Calculations on a bilayer of BiTeBr (Br-Bi-Te from the bottom) on BiTeBr (Te-Bi-Br from the bottom) sliding from AbC AcB to AbC BaC stacking (stacking listed bottom to top, anions in uppercase) with DFT (LDA) (remark: not checked against measurements) yield a lattice constant (fixed at the lone layer's) of 4.211 Å, a change in the electrostatic potential step (vacuum above minus below) of 29.8 mV, a switchable 2D polarization (half the magnitude of the change in the vertical dipole per area) of 0.132 pC/m, a sliding barrier of 19.29 meV per unit cell, a sliding barrier per area of 1.256 meV/Å² and a peak interlayer shear stress of 271 MPa.
With DFT (LDA), we obtain for an α-In₂Se₃-type monolayer of Al₂SSe₂ (S-Al-Se-Al-Se from the bottom) (optimized from a polar initial structure, lower metal tetrahedrally and upper metal octahedrally coordinated) (remark: not checked against measurements; another form is lower than the polar one) a lattice constant of 3.644 Å, a thickness between its outer atomic planes of 6.08 Å, a height of the middle anion above the metals' mean of 0.364 Å, an out-of-plane 2D polarization (positive upward) of -16.31 pC/m and an electrostatic potential step (vacuum above minus below) of -1.842 V.
With rev-vdW-DF2, we obtain for an antiparallel bilayer of CdI₂-structured ZnCl₂ translating from AbC AcB to AbC BaC stacking (stacking listed bottom to top, anions in uppercase) (remark: not checked against measurements) a lattice constant (fixed at the lone layer's) of 3.549 Å, a change in the electrostatic potential step (vacuum above minus below) of -3.9 mV, a switchable 2D polarization (half the magnitude of the change in the vertical dipole per area) of 0.017 pC/m, a peak interlayer shear stress of 213 MPa, a 2D elastic constant C11 of one layer of 43.3 N/m and a 2D elastic constant C12 of one layer of 16.5 N/m.